First-principles data

ωB97M-V/SMD//B3LYP-D4 with no outer waters gives Ru(C4H13N3)(H2O)3³⁺ (aq) (octahedral, doublet, ligand bound by 3 amine N; ligand, in any protonation state: diethylenetriamine) an ε_HOMO of -10.346 eV, an energy of the lowest unoccupied molecular orbital (which may be diffuse) of -1.490 eV, an implicit-solvent free energy of solvation of -1773.0 kJ/mol and an electric dipole moment with respect to the center of mass of 2.59 D. RPBE on r2SCAN geometries predicts that ruthenium diffusion by exchange with a vacancy in ditantalum carbide (Ta2C) (P-3m1, no. 164) (occupying the Ta lattice site, associated with a missing Ta atom) (remark: not checked against measurements; a structure wasn't relaxed in its final electronic state; activation energies built on it missed their lab check) has an in-plane migration barrier, (001) plane of 2.84 eV, an Em (3D), upper bound of 3.42 eV and an E_saddle,max (solute hops) − E_min (solute–vacancy pair) of 2.84 eV. DFT (PBEsol) predicts that wurtzite-type AlN with magnesium substituted on 16.7% and zirconium on 16.7% of the cation sites ((0001) film, in-plane biaxial strain 0%, a single quasi-random Al32Mg8Zr8N48 configuration) (remark: not checked against measurements) has a static k value perpendicular to the c-axis at fixed strain of 10.05 and a static dielectric constant along c at fixed strain of 13.75. scalar-relativistic r2SCAN predicts that a single gas-phase pair of neutral Ar and Zr atoms (lowest state found, E_int/Vnn, with Vnn the nuclear repulsion energy) (remark: not checked against measurements; r2SCAN's free Zr atom has a configuration that isn't the lowest in CCSD(T)) has a Coulomb screening function at an internuclear distance of 1 Å of 0.0128, a Coulomb screening function at an internuclear distance of 1.1 Å of 0.00949, a Coulomb screening function at an internuclear distance of 1.2 Å of 0.00705, a Coulomb screening function at an internuclear distance of 1.3 Å of 0.00524, a Coulomb screening function at an internuclear distance of 1.4 Å of 0.00391 and a Coulomb screening function at an internuclear distance of 1.5 Å of 0.00292. r2SCAN meta-GGA gives a nitrogen–vacancy defect pair (N_O–V_Y) in C-type yttrium(III) oxide (lowest-energy structure taken separately for each charge) (remark: not checked against measurements) a V_rel (q = 0) of 4.1 Å3. DFT (PBEsol) gives the band of the rock of CH3 bonded to Si (the highest in wavenumber of 3 such; 3 modes per cell) at the reacting site after the step N-H* + SiMe3(NMe2) → N-SiMe3* + HNMe2 on α-cristobalite SiO2(101) slab bearing 4.9 NH2 per square nanometer of surface (1.6 nm² supercell) (remark: not checked against measurements; one of several forms of this termination; the product may have lower forms) an IR band intensity per simulation cell (electric field along the surface normal) of 45 km/mol. HSE06 ΔSCF on r2SCAN+rVV10 geometries gives a C atom (bonded to 3 H and C; one of 2 alike) of gaseous isopropoxodimethylindium (InMe2(OiPr)) (isolated molecule) (remark: its lab check passed, but lacked some of these elements) a C 1s CEBE (vs. vacuum, calibrated to one measured line) of 289.87 eV and a carbon 1s core-electron binding energy shift (ΔCEBE) from C bonded to 4 H in gaseous CH4 of -0.97 eV. r2SCAN+rVV10 gives TiO2 in the rutile structure with Ti partially replaced by Lu and Ta (1 and 1, respectively, in 8 formula units) (lowest-energy config. found, stress = 0, SG Cm) (remark: not checked against measurements) an effective co-ordination number of lutetium of 6, a maximum lutetium offset with respect to its site in the ideal structure of 0.01 Å, a mean Ta–X distance (X = bonded atom) of 1.980 Å, a shortest bond distance involving tantalum of 1.950 Å, an effective co-ordination number of tantalum of 5.9 and a maximum tantalum offset with respect to its site in the ideal structure of 0.07 Å. r2SCAN on r2SCAN+rVV10 geometries predicts that a surface Ru atom (bonded to 9 Ru, and to F of the adsorbate; 1.2 Å below the adsorbate-free surface's top heavy atom; one of 2 alike) beside reacted XeF2 (split into Xe (on Ru) and 2 × F (on Ru)) on Ru(0001) with a quarter monolayer of atomic oxygen adsorbed at hcp hollows in a (2×2) arrangement (coverage = 0.99/nm2) (remark: other products may be lower) has a Bader charge on Ru in the ground state of 0.33 e and a final-state partial charge on Ru from Bader analysis, including the charge of the core hole of 0.00 e. r2SCAN+rVV10 gives (Gd, Ta)-codoped t-HfO2 (P42/nmc) with dopants on 3.12% and 3.12% of cation sites, respectively (zero stress, one Hf30GdTaO64 special quasirandom structure (SQS)) (remark: not checked against measurements) a shortest edge length of the pseudo-cubic unit cell of 5.057 Å, a second-longest pseudocubic lattice parameter of 5.061 Å and a longest pseudocubic lattice constant of 5.188 Å. r2SCAN ΔSCF on r2SCAN+rVV10 geometries predicts that a Zr atom (in C7H13N2Zr; bonded to 2 N and 5 C, and to N of the surface) of the adsorbed product of the step N-Zr(C5H5)(NMe2)2* + NH3 → N-Zr(C5H5)(NH2)(NMe2)* + HNMe2 (earlier: ZrCp(NMe2)3 binds at N-H and loses NMe2 as HNMe2) on β-Si3N4(0001) termination carrying 6.0 NH2 + 6.0 NH per nm² (coverage = 0.67/nm2) (remark: not checked against measurements; the product may have lower forms; less sure for a transition metal in a compound) has a core-level Zr 3d5/2 binding-energy shift (relative to Zr bonded to 3 N and 5 C in gaseous ZrCp(NMe2)3) of -0.86 eV, an initial-state part of the Zr 3d5/2 shift (relative to Zr bonded to 3 N and 5 C in gaseous ZrCp(NMe2)3) of -0.19 eV and a final-state (screening) part of the Zr 3d5/2 shift (relative to Zr bonded to 3 N and 5 C in gaseous ZrCp(NMe2)3) of -0.67 eV. r2SCAN+rVV10 predicts that the reaction RuCp2 → Ru(C5H5)* + C5H5* (dissociative adsorption) on pristine TiN(100) surface (surface cell area 1.16 nm²) (remark: this method missed its lab check on barriers; a barrierless path may exist; a higher saddle may lie on the way; the saddle covers only a later part of the step) has an energy of the transition state above the separated reactants of 0.09 eV and a reverse activation barrier Ea(rev) of 0.34 eV. HSE06 (partly with r2SCAN force constants) + T-matrix and Boltzmann transport predicts that oxygen-site hydrogen in monoclinic hafnium dioxide (threefold-coordinated O site, +1 charge state, free-carrier scattering neglected, directionally averaged) (remark: the same calculation in r2SCAN missed its lab check on dopants that give free carriers; the defect's scattering is probably a little low; the host's anharmonic force constants fit less well than usual) has a critical defect density nc for a 10% loss of lattice thermal conductivity (LTC) at 300 K of 1.4e+20 per cm³. HISS gives an O vacancy near the monoclinic-HfO2(001)/amorphous-SiO2 interface (3.5 Å into the monoclinic HfO2 from interface 2, at a site bonded to 3 Hf, Fermi level at the VBM of monoclinic HfO2, against O2 molecules) (remark: one site in one model; the defect moves or rebonds away from this site; not checked against measurements) a formation energy (q = +2) of -2.53 eV. ωB97M-V//r2SCAN+rVV10 with a CCSD(T) cluster correction predicts that the reaction SiCl2(g) + H* → SiHCl2* (insertion in a surface bond) at a surface Ge atom on H-passivated Ge(110) (surface cell area 1.36 nm²) (remark: not checked against measurements) has an Ea from the adsorbed state of 0.77 eV, an energy of the transition state above the separated reactants of 0.35 eV and a reverse activation barrier Ea(rev) of 2.36 eV. HSE06 (partly with r2SCAN force constants) + T-matrix and Boltzmann transport gives N on O's site in rutile SnO2 (P42/mnm) (charge -1, no free-carrier scattering, averaged over directions) (remark: the same calculation in r2SCAN missed its lab check on dopants that give free carriers; the defect's scattering is probably a little low) a critical defect density nc for a 10% loss of lattice thermal conductivity (LTC) at 300 K of 2.1e+20 per cm³.